Simulation summary

## a-HfO2 (6.7 OH/nm²), surface O atom (bonded to 3 Hf; 3.4 Å below the surface's top heavy atom; one of 6 alike)
PBEsol ΔSCF on r2SCAN+rVV10 geometries results
remark: its lab check passed, but had no case like this; one small patch, and a learned potential made the glass
O 1s photoelectron peak position on a vacuum-referenced binding-energy scale calibrated with one experimental line: 534.58 eV
ΔE_B(O 1s) relative to the substrate line: 0.07 eV

## the gas-phase silylation SiH2I2 + Si2H6 → SiH3SiHI2 + SiH4
ωB97X-D3(BJ) results
entropy of the singlet transition state relative to the separated reactants at 298 K and 1 bar: -172.6 J/(mol K)
vibrational zero-point component of Δ‡H on the singlet PES referenced to the separated reactants: 8.4 kJ mol⁻¹

## H abstraction from SiH4* forming SiH3* and H* on Ru(0001) functionalized with 1.9 acac per nm², 1.59 nm² cell, acac: acetylacetonate
harmonic transition-state theory on rev-vdW-DF2 results
remark: this method missed its lab check on clean surfaces' barriers; a bond is so stretched that an adsorbate may be little more than its pieces; may be too fast, as any rise to the separated fragments isn't counted
log10 of the backward rate constant in site⁻¹ s⁻¹ at 300 °C and unit coverages: 9.3

## low-density a-InGaZnO4 model with ρ = 4.75 g·cm⁻³, O atom (bonded to 1 In, 1 Ga and 1 Zn; 3.22 Å from the defect) at an O vacancy holding two H (charge 0; as two H on metals; the missing O was bonded to 2 In and 1 Ga; nearest metals Ga at 1.7 Å, In at 2.0 Å, In at 2.4 Å, Ga at 3.3 Å and Zn at 3.8 Å)
DFT (r2SCAN) results
remark: not checked against measurements; a learned potential made the glass; with the core hole its sign may differ
initial-state contribution to the O 1s binding energy shift from the average over O atoms in the defect-free film: 0.43 eV
O 1s binding energy shift without final-state effects, relative to the same atom in the absence of the defect: 0.19 eV

## t-phase HfO2 (P42/nmc) with 18.8% Nd (cation-site basis) and 4.69% compensating O vacancies (O-site basis), stress-free, one quasi-random Hf26Nd6O61 cell
r2SCAN+rVV10 results
remark: this method missed its lab check; the polar phase is strongly distorted; the tetragonal cell is distorted, and is tetragonal only on average; nearer to cubic than to tetragonal
energy referenced to the polar Pca21 structure: -80.5 meV per formula unit

## MoP in P-6m2
PBEsol + non-self-consistent spin-orbit coupling on rescaled r2SCAN geometries results
Fermi-level density of states D(E_F) of the bulk crystal: 0.385 states/(eV atom)

## Mo in Im-3m, in shear on (123) along [-1-11], other stresses relaxed
DFT (r2SCAN) results
shear-induced dilatation at 19.2% shear strain: 1.3 %
shear-induced dilatation at 21% shear strain: 1.5 %

## InN in P6_3mc, interstitial H at the inversion domain boundary of the type IDB* on (10-10), charge +1
DFT (r2SCAN) results
remark: not checked against measurements
E_seg at the most favorable fault site, negative for attraction to the fault: -0.461 eV

## zinc-blende SiC, Sr(C), charge +4, no free-carrier scattering, 1e20 defects/cm³
HSE06 (partly with r2SCAN force constants) + T-matrix and Boltzmann transport results
remark: the same calculation in r2SCAN missed its lab check on dopants that give free carriers; the defect's scattering is probably a little low; from a small supercell, whose images affect the defect strongly; rough, as an atom is too loosely held to be harmonic
phonon heat conductivity at a temperature of 200 K: 197 W/m-K
phonon heat conductivity at a temperature of 400 K: 137 W/m-K
phonon heat conductivity at a temperature of 600 K: 106 W/m-K

## Si(100)-(2×1), with one F on each dimer atom, etch step (*O)(*Si)(*SiF)SiF + HF(g) → (*O)(*SiF)SiF2 + *SiH (HF breaking the Si-Si back bond; O inserted in one of its back bonds), 1.18 nm² cell
transition-state theory on HSE06-D3(BJ)//r2SCAN+rVV10 results
remark: r2SCAN+rVV10 missed its lab check on barriers
log10(r/s⁻¹) for barrier crossing per vacant site from the gas at 1 Torr and 25 °C: -17.7
log10(r/s⁻¹) for barrier crossing per vacant site from the gas at 1 Torr and 250 °C: -8.8
log10(r/s⁻¹) for barrier crossing per vacant site from the gas at 1 Torr and 600 °C: -3.9
base-10 logarithm of the first-order rate constant in s⁻¹ for reaction of the adsorbed reactant at 25 °C: -13.8
base-10 logarithm of the first-order rate constant in s⁻¹ for reaction of the adsorbed reactant at 250 °C: -2.7
base-10 logarithm of the first-order rate constant in s⁻¹ for reaction of the adsorbed reactant at 600 °C: 3.2

## TiSi2(001) (Strukturbericht C54, clean surface), surface Ti atom (bonded to H and 8 Si, and to Si of the adsorbate; 0.1 Å below the adsorbate-free surface's top heavy atom; one of 2 alike) beside reacted Si2H6 (split into 2 × SiH3 (on Si and Ti)), coverage 0.64 per nm²
RPBE ΔSCF on r2SCAN+rVV10 geometries results
remark: its lab check passed, but had no case like this; the thin slab distorts; the surface is metastable, as it has a lower form; other products may be lower
ΔE_B(Ti 2p3/2) relative to the substrate line: 0.27 eV

## gaseous ScH(vinyl)2, name: hydridodivinylscandium
ωB97X-D3(BJ) results
central atom–ligand distance d(Sc–H): 1.840 angstrom
central atom–ligand distance d(Sc–C): 2.132 angstrom
C–Sc–C angle: 122 deg
C–Sc–H angle: 119 deg

## a-SiO2 (4.1 OH/nm²), reaction O-H* + MoOCl4 → O-MoOCl3* + HCl at a full inhibitor layer of bis(dimethylamino)dimethylsilane (bound by SiMe2(NMe2)2 + H* → SiC4H12N* + C2H7N; 2.1 per nm²), 1.45 nm² cell, gas at 10 Pa
transition-state theory on HSE06-D3(BJ)//r2SCAN+rVV10 results
remark: not checked against measurements; its electronic state is in doubt; one patch of a glass that a learned potential made; the adsorbed precursor is ionized, so this holds only at about one per cell; the slab has a lower form; with estimated vibrations
Arrhenius activation energy for reaction from the adsorbed state (400 °C): 1.35 eV
lg(k/s⁻¹) for the reaction starting from the adsorbed state, 400 °C: 1.7

## wurtzite Ga0.75Sc0.25N with Lu on 8.33% of the cation sites, stress-free, one quasi-random Ga32Sc12Lu4N48 cell, uniform polarization reversal through the layered hexagonal structure
r2SCAN+rVV10 results
remark: this method missed its lab check; real films switch at far lower fields
intrinsic coercive field from the maximum slope of the switching path, forward: 20.8 MV/cm
E_c (intrinsic, max. path slope, backward): 20.0 MV/cm

## β-Si3N4(0001) slab capped with 6.0 NH2/nm² and 6.0 NH/nm², etch step (*N)2(*NH)HfF + HF(g) + H2O(g) → (*N)2HfF2···*NH2 + H2O(g) (HF adding across the Hf-N back bond (to *NH), with H2O as the proton's relay; Hf in place of the reacting Si atom; the site also has a dative bond to *NH), 1.50 nm² cell
HSE06-D3(BJ)//r2SCAN+rVV10 results
remark: r2SCAN+rVV10 missed its lab check on barriers
E_act (adsorbed reactants → TS): 0.44 eV
ΔE_TS vs. isolated reactants: -0.72 eV
reverse barrier from the adsorbed products: 1.17 eV
overall reaction barrier, taken as the greatest climb from any state to a later one on the energy profile including desorption: 0.44 eV

## extra Mo atom in phosphosilicate glass with one P to eight Si, charge +2, Fermi level at mid-gap, mean over cells' lowest sites
PBEsol on r2SCAN geometries results
remark: not checked against measurements; the glass is a bond-switching model
E_sol vs. bulk Mo: 5.30 eV
solution energy relative to an isolated Mo atom: -1.82 eV